Simulation summary

| crystal | case | theory | remark | result |
|---|---|---|---|---|
| one Ir atom in Rh(100) (substitutional site, top surface layer) | - | r2SCAN+rVV10 on rescaled rev-vdW-DF2 geometries | the same calculation in rev-vdW-DF2 missed its lab check on pure metals | substitution energy (Ir taken from solid Ir, Rh returned to solid Rh) 0.19 eV; segregation energy (from the like site 3.7 Å deep, negative if this site is favored) 0.26 eV |
| S substituting for one Mo atom at a depth of 1.7 Å in Si-terminated hexagonal MoSi$_2$(10$\bar{1}$1) | S displaced from the lattice site after relaxation | r2SCAN+rVV10 on rescaled rev-vdW-DF2 geometries | the same calculation in rev-vdW-DF2 missed its lab check on pure metals; metastable, as the impurity lies lower away from the site | substitution energy (S taken from gaseous H2S minus H2, Mo returned to solid Mo) 1.46 eV; segregation energy (from the like site 4.6 Å deep, negative if this site is favored) -2.89 eV |
| Ta substituted for one N atom 2.4 Å below the N-terminated ε-TaN(10$\bar{1}$1) surface | Ta displaced from the lattice site after relaxation | rev-vdW-DF2 | this method missed its lab check on pure metals; metastable, as a structure with a displaced host atom lies over 1 eV lower | substitution energy (Ta taken from solid Ta, N returned to gaseous NH3 minus 3/2 H2) 8.06 eV |
| Zr substituting for one Ti atom at a depth of 5.1 Å in Si/Ti-terminated Ti$_5$Si$_3$(0001) | - | BEEF-vdW on rescaled rev-vdW-DF2 geometries | the same calculation in rev-vdW-DF2 missed its lab check on pure metals | substitution energy (Zr taken from solid Zr, Ti returned to solid Ti) -0.11 eV |
| substitutional Mg at a lattice site 0.8 Å below the stepped Ru(10$\bar{1}$5) surface | - | rev-vdW-DF2 | this method missed its lab check on pure metals | substitution energy (Mg taken from solid Mg, Ru returned to solid Ru) -0.92 eV; segregation energy (from the like site 3.9 Å deep, negative if this site is favored) -1.39 eV |
| substitutional Ti replacing one Si atom at a depth of 5.4 Å beneath the Si-terminated C49-TiSi$_2$(021) surface | a < c < b setting | BEEF-vdW on rescaled rev-vdW-DF2 geometries | the same calculation in rev-vdW-DF2 missed its lab check on pure metals; the real surface would probably be partly covered by its own adatoms | substitution energy (Ti taken from solid Ti, Si returned to solid Si) 0.60 eV |